We ran r²SCAN on an In atom (neighbours O at 2.09, 2.11, 2.12, 2.13 and 2.15 Å; nearest metal Ga at 2.93 Å; 2.5 Å from the defect) at an O vacancy (charge +1; the missing O was bonded to 1 In, 1 Ga and 2 Zn; nearest metals Ga at 1.9 Å, Zn at 2.0 Å, In at 2.5 Å, Zn at 2.6 Å and Zn at 3.3 Å) in am-InGaZnO4 (remark: not checked against measurements; a learned potential made the glass; it may ionize in a larger cell; this method's Ga and In couplings were 30 to 70% too small in two measured radicals; the isotropic part lacks core polarization; this form is never the stable one in HSE06) and found that its isotropic ¹¹⁵In hyperfine coupling is 212 MHz, its principal ¹¹⁵In hyperfine value (smallest in size) is 205 MHz, its principal ¹¹⁵In hyperfine value (middle in size) is 206 MHz and its principal ¹¹⁵In hyperfine value (largest in size) is 223 MHz.